{"compound": "4H-silicon carbide", "space_group": "P63mc", "system": "Mo-on-Si substitution, +2 charged defect on a quasi-cubic Si site of the 4H lattice", "method": "r2SCAN", "off-centre shift of molybdenum relative to the lattice site [Å]": 0.06}
{"compound": "gas-phase reaction Si(NEt2)(OMe)3 → Si(NHEt)(OMe)3 + C2H4", "method": "PBE0-D3(BJ)", "magnitude of the imaginary frequency at the transition state [cm-1]": 761, "length of the C-H bond being cleaved at the first-order saddle point [Å]": 1.773, "length of the N-C bond being cleaved at the first-order saddle point [Å]": 1.584, "R_TS(N-H) for bond formation [Å]": 1.120}
{"compound": "H-covered Si(001)-2×1", "system": "reaction H* + H* → H2(g) (recombinative desorption) at neighbouring atoms of two dimers in one row (Si-H and Ge-H), 2.36 nm² cell", "method": "r2SCAN+rVV10", "ZPE correction to E_a [eV]": -0.09, "zero-point energy correction to the reaction energy to the separated products [eV]": -0.15}
{"compound": "gaseous SeCl(SH)", "system": "name: chloro(sulfanyl)selenium", "method": "PBE0-D3(BJ)//ωB97X-D3(BJ)", "remark": "not checked against measurements", "vertical ionization potential [eV]": 9.22, "IE_ad [eV]": 8.85, "electron affinity at the fixed neutral geometry [eV]": 0.51, "adiabatic electron affinity E_ea [eV]": 1.87, "E(neutral) − E(anion) at the anion's equilibrium geometry [eV]": 3.34}
{"compound": "reaction H2* + O* → OH* + H* on Mo(110) precovered with 10.7 O per nm²", "system": "A = 1.12 nm²", "method": "harmonic transition-state theory on rev-vdW-DF2", "remark": "this method missed its lab check on clean surfaces' barriers; the layer rearranges into a lower form than its reference; the layer has a lower arrangement that the search missed; the layer rearranges into a higher form than its reference, and a lower one may exist", "300 °C reverse rate constant per site at unit coverages, log10(k/s⁻¹)": 0.5}
{"compound": "monoclinic (P21/c) ZrO2 with Sb on 6.25% of the cation sites and compensating vacancies on 1.56% of the O sites", "system": "stress-free, one quasi-random Zr30Sb2O63 cell", "method": "HSE06", "remark": "not checked against measurements", "shortest cell edge in the pseudocubic setting [Å]": 5.163, "intermediate edge length of the pseudocubic cell [Å]": 5.224, "largest pseudocubic lattice parameter [Å]": 5.337}
{"compound": "amorphous indium gallium zinc oxide with an atomic ratio of In:Ga:Zn = 10:1:1", "system": "In atom (bonded to 5 O; 2.85 Å from the defect) at an O vacancy holding two H (charge +2; as one H on metal and a hydroxyl; the missing O was bonded to 2 In, 1 Ga and 1 Zn; nearest metals In at 2.1 Å, Zn at 2.2 Å, In at 2.2 Å, Ga at 2.4 Å and Ga at 3.7 Å)", "method": "HSE06 on r2SCAN geometries", "remark": "such values missed their lab check, which had only other elements; a learned potential made the glass", "¹¹⁵In quadrupolar coupling constant C_Q [MHz]": -228}
{"compound": "gas-phase dissociation AlMe2(SiCl3) → AlMe(SiCl3) + CH3", "method": "r2SCAN-D4//ωB97X-D3(BJ)", "remark": "not checked against measurements", "bond dissociation energy at 0 K [eV]": 3.20}
{"compound": "reaction Mo(NH)I2* → Mo(NH)I* + I* on β-Mo2N(001)", "method": "non-spin-polarized r2SCAN+rVV10//rev-vdW-DF2 in VASP", "remark": "the same calculation in rev-vdW-DF2 missed its lab check; these minima needn't be the lowest", "E_a (forward, from the last local minimum before the TS) [eV]": 0.064, "reverse reaction barrier, E_b,rev, from the minimum reached by downhill relaxation from the TS to the product side [eV]": 0.196}
{"compound": "SiCl3N(CH3)2* → N(CH3)2* + SiCl3* step on the Ni-terminated (100) facet of δ-Ni2Si, indexed with b < a < c", "method": "harmonic transition-state theory on rev-vdW-DF2", "remark": "this method missed its lab check on barriers; DFT didn't follow the whole path", "log₁₀ of the forward rate constant k_f (s⁻¹) at 200 °C": 4.1, "log₁₀ of the forward rate constant k_f (s⁻¹) at 300 °C": 5.6, "log₁₀ of the forward rate constant k_f (s⁻¹) at 400 °C": 6.6, "300 °C reverse rate constant per site at unit coverages, log10(k/s⁻¹)": 0.8, "log10 of the reactive sticking probability at 300 °C": -1.2}
{"compound": "gaseous GaCl3(py)", "system": "name: trichloro(pyridine)gallium", "method": "binary-encounter-Bethe (BEB) theory on Hartree-Fock orbitals with an ωB97M-V threshold", "remark": "not checked against measurements", "rate coefficient for ionization by electron impact (Maxwell–Boltzmann distribution, k_BT_e = 2 eV) [m³/s]": 3.7e-16, "rate coefficient for ionization by electron impact (Maxwell–Boltzmann distribution, k_BT_e = 3 eV) [m³/s]": 3.6e-15, "rate coefficient for ionization by electron impact (Maxwell–Boltzmann distribution, k_BT_e = 5 eV) [m³/s]": 2.7e-14, "rate coefficient for ionization by electron impact (Maxwell–Boltzmann distribution, k_BT_e = 10 eV) [m³/s]": 1.5e-13}
{"compound": "superlattice of alternating rutile TiO2 and GeO2 layers in the (001) orientation", "system": "5/1 cation-layer stacking, stress-free", "method": "LDA", "remark": "not checked against measurements", "E_form from 0.833 rutile-type TiO2 + 0.167 rutile-type GeO2 [meV per formula unit]": 41.1}